Calculated properties

Q: What does r2SCAN+rVV10 give for a (110)-oriented surface of ordered NaIn0.5Al0.5Ge2 in Cc (remark: may be polar)?
A: The surface energy σ is 0.82 J/m^2.

Task: estimate the DFT-r2SCAN result for a (112)-oriented surface of TcNb5Hf2 in Pmm2.
Answer: surface energy σ 2.22 J/m^2

Task: estimate the r2SCAN+rVV10 result for a (201)-oriented surface of Cs2Si2Te5 in P213 (remark: perhaps lowered by a distortion).
Answer: surface energy σ 0.24 J/m^2

Q: What does r2SCAN+rVV10 give for a (0001)-oriented surface of Cd2YKTe4 in P-3m1?
A: The surface energy σ is 0.47 J/m^2.

Q: What does DFT-r2SCAN give for a (001)-oriented surface of TaSiAs in P4/nmm?
A: The surface energy σ is 0.93 J/m^2.

Q: What does DFT-r2SCAN give for the (001) surface of Ti3Mo5Rh2 in P4/mmm?
A: The surface energy σ is 2.35 J/m^2.

Q: What does r2SCAN+rVV10 give for a (110)-oriented surface of chalcopyrite MgSiN2?
A: The surface energy σ is 2.45 J/m^2.

Task: estimate the DFT-r2SCAN result for a (112)-oriented surface of D022 Al3Ti.
Answer: surface energy σ 1.62 J/m^2